(100)-oriented NiCaSiGe₂ surface (space group I4mm, No. 107), 8.4 Å film | PBEsol | mean density of states in a window of roughly ±0.2 eV centred on E_F 0.447 states/eV per atom